DFT results

wurtzite AlAs [P63mc] (-2.4% uniaxial strain along [11-20]) was studied in GGA-PBEsol, where its mean transverse strain equals 0.596 %.
Within GGA-PBE, cadmium mercury telluride (CdHgTe2) [P3m1] (-1.2% uniaxial strain parallel to [1-100]) is found to have a mean transverse strain of 0.403 %.
Within PBE+D3(BJ), W2MoS4Se2 [P3m1] (+1% uniaxial strain along [0001]) is found to have a mean transverse strain of -0.052 %.
strontium titanium niobium oxide (Sr2TiNbO6) [P4/mmm] (+2.4% uniaxial strain parallel to [110]) was studied in r²SCAN, where its mean transverse strain equals -0.636 %.
HfZr2S3Se3 [P3m1] (-4.5% uniaxial strain along [11-20]) was studied in r²SCAN+D3(BJ), where its mean transverse strain equals 0.797 %.
intermetallic WMoCo6 [P-6m2] (-1% uniaxial strain parallel to [0001]) was studied in GGA-PBE, where its mean transverse strain equals 0.241 %.
Within GGA-PBEsol, magnesium zinc selenide (MgZnSe2) [R3m] (+3% uniaxial strain parallel to [0001]) is found to have a mean transverse strain of -0.794 %.
Within GGA-PBEsol, manganese cobalt sulfide (MnCoS2) [R-3m] (-2% uniaxial strain parallel to [0001]) is found to have a mean transverse strain of 0.617 %.
Within GGA-PBEsol, Ge7Si [P3m1] (-0.75% uniaxial strain along [11-20]) is found to have a mean transverse strain of 0.149 %.
Within GGA-PBEsol, D022 MoAl3 (+1.6% uniaxial strain parallel to [110]) is found to have a mean transverse strain of -0.266 %.
wurtzite AlN [P63mc] (-1.5% uniaxial strain along [11-20]) was studied in GGA-PBE, where its mean transverse strain equals 0.356 %.
Within GGA-PBEsol, cadmium zinc sulfide (CdZn3S4) [P3m1] (+1.2% uniaxial strain parallel to [1-100]) is found to have a mean transverse strain of -0.365 %.
Within GGA-PBEsol, Ge3C [P3m1] (-0.8% uniaxial strain parallel to [11-20]) is found to have a mean transverse strain of 0.228 %.
copper indium oxide (CuInO3) [R3m] (-1.6% uniaxial strain parallel to [0001]) was studied in GGA-PBEsol, where its mean transverse strain equals 0.620 %.
InAl2BP4 [P3m1] (-0.75% uniaxial strain parallel to [0001]) was studied in r²SCAN, where its mean transverse strain equals 0.175 %.
hafnium tantalum carbide (HfTa2C3) [P-3m1] (-1% uniaxial strain parallel to [1-100]) was studied in GGA-PBEsol, where its mean transverse strain equals 0.243 %.